{"formula": "otherwise H-saturated 3C-SiC(001)-2×1 slab", "case": "reaction SiH2(g) → SiH2* (addition to dangling bonds; one Si atom bonds to the bare site) at a bare Si atom, a neighbouring Si bears H, 1.52 nm² cell", "xc": "r2SCAN+rVV10", "Si-Si bond length of the newly formed bond in the product [Å]": 2.33}